r2SCAN+rVV10 with HSE06 band edges run on film of NaTmS2(10-14) [R-3m] on BaMg2Sb2(0001) [P-3m1] (remark: 4f levels left out) finished: valence-band offset (NaTmS2 minus BaMg2Sb2) = -2.20 eV, conduction-band offset (NaTmS2 minus BaMg2Sb2) = -0.20 eV
r2SCAN+rVV10 with HSE06 band edges run on C2/m As2Te3(100) on Amm2 BaTiO3(100) finished: valence-band offset (As2Te3 minus BaTiO3) = 2.10 eV, conduction-band offset (As2Te3 minus BaTiO3) = -0.75 eV
r2SCAN+rVV10 with HSE06 band edges run on film of ZrO2(001) [P42/nmc] on SiO2(110) [I-42d] finished: valence-band offset (ZrO2 minus SiO2) = 0.82 eV, conduction-band offset (ZrO2 minus SiO2) = -1.31 eV
r2SCAN+rVV10 with HSE06 band edges run on film of SrZrO3(110) [Pm-3m] on AlInAs2(100) [P-4m2] [zincblende (110)] finished: valence-band offset (SrZrO3 minus AlInAs2) = -3.38 eV, conduction-band offset (SrZrO3 minus AlInAs2) = 0.07 eV
r2SCAN+rVV10 with HSE06 band edges run on film of Al5C3N(0001) [P63/mmc] on La2O3(0001) [P-3m1] finished: valence-band offset (Al5C3N minus La2O3) = 1.82 eV, conduction-band offset (Al5C3N minus La2O3) = -1.16 eV
r2SCAN+rVV10 with HSE06 band edges run on film of InBO3(10-14) [R-3c] on Ca2Ge(001) [Pnma] finished: valence-band offset (InBO3 minus Ca2Ge) = -4.51 eV, conduction-band offset (InBO3 minus Ca2Ge) = -0.45 eV
r2SCAN+rVV10 with HSE06 band edges run on film of Sr4P2O(001) [I4/mmm] on BaWO4(001) [I41/a] finished: valence-band offset (Sr4P2O minus BaWO4) = 4.02 eV, conduction-band offset (Sr4P2O minus BaWO4) = -0.29 eV
r2SCAN+rVV10 with HSE06 band edges run on film of Bi12SiO20(100) [I23] on GaN(100) [F-43m] finished: valence-band offset (Bi12SiO20 minus GaN) = -0.17 eV
r2SCAN+rVV10 with dielectric-dependent hybrid r2SCAN band edges run on I-42d MgGeP2(110) on I-42d AgGaS2(110), fit 2 (remark: this method missed its lab check) finished: valence-band offset (MgGeP2 minus AgGaS2) = 0.66 eV, conduction-band offset (MgGeP2 minus AgGaS2) = 0.27 eV
r2SCAN+rVV10 with HSE06 band edges run on P-4m2 InGaP2(001) [zincblende (100)] on P-3m1 La2O2S(01-11) finished: valence-band offset (InGaP2 minus La2O2S) = 1.89 eV, conduction-band offset (InGaP2 minus La2O2S) = -0.41 eV
r2SCAN+rVV10 run on P-4m2 AlInP2(001) [zincblende (100)] on I-42d MgGeP2(001), fit 2 (remark: not checked against measurements) finished: valence-band offset (AlInP2 minus MgGeP2) = 0.00 eV, conduction-band offset (AlInP2 minus MgGeP2) = 0.12 eV
r2SCAN+rVV10 with HSE06 band edges run on film of RbNdS2(10-14) [R-3m] on InGaAs2(100) [P-4m2] [zincblende (110)] (remark: 4f levels left out) finished: valence-band offset (RbNdS2 minus InGaAs2) = -1.51 eV, conduction-band offset (RbNdS2 minus InGaAs2) = 1.01 eV
r2SCAN+rVV10 with HSE06 band edges run on film of ScPdSb(110) [F-43m] on NdScO3(100) [Pnma] (remark: 4f levels left out) finished: valence-band offset (ScPdSb minus NdScO3) = 3.85 eV, conduction-band offset (ScPdSb minus NdScO3) = -1.87 eV
r2SCAN+rVV10 run on film of BeTe(110) [F-43m] on CuBr(110) [F-43m] (remark: not checked against measurements) finished: valence-band offset (BeTe minus CuBr) = 0.01 eV, conduction-band offset (BeTe minus CuBr) = 1.18 eV
r2SCAN+rVV10 with HSE06 band edges run on film of CdZnTe2(001) [P-4m2] [zincblende (100)] on ZnTe(100) [F-43m], lattice match 2 (remark: not checked against measurements) finished: valence-band offset (CdZnTe2 minus ZnTe) = -0.02 eV, conduction-band offset (CdZnTe2 minus ZnTe) = -0.53 eV
r2SCAN+rVV10 with HSE06 band edges run on R-3m B(10-11) on P-3m1 SnSe2(0001) finished: valence-band offset (B minus SnSe2) = 0.96 eV, conduction-band offset (B minus SnSe2) = 1.74 eV